Q: What does r2SCAN on HSE06 geometries give for C on O's site in MgO [Fm-3m] (charge +2, spin 1, about C2v symmetry, nucleus: Mg with 5 O at 1.90 to 2.16 Å and 1 C at 2.10 Å, 2.1 Å from the atom with the most spin, mean of 2 alike) (remark: this charge is never the stable one; the isotropic part lacks core polarization)?
A: The ²⁵Mg isotropic hyperfine coupling constant is 1.04 MHz and the magnesium-25 anisotropic HFCC b defined by A∥ = a_iso + 2b is -0.81 MHz.